First-principles data

r²SCAN run on indium orthovanadate-V, Fe replacing vanadium (Fe_V), substituted fraction x = 1/4 finished: a = 4.720 Å, lattice parameter b = 5.596 Å, unit-cell edge length c = 4.954 Å, average distance from the dopant site to its 6 nearest neighbors = 1.855 Å, change in cell volume per atom = -0.812 %